First-principles data

We ran mTASK on In3Al2As4Sb (space group R3m) and found that its m_e* is 0.08 mₑ.
We ran hybrid DFT (HSE06) on BeCd2SSe2 (space group Cm) and found that its m_e* is 0.17 mₑ.
We ran DFT (r2SCAN) on Na2TlPSe4 (space group I-42m) (on the lattice of Na2TlPS4) and found that its m_e* is 1.22 mₑ.
We ran r²SCAN+D3(BJ) on HCl (hydrogen chloride) (space group Pnma) (at a pressure of 3 GPa) and found that its m_e* is 0.65 mₑ.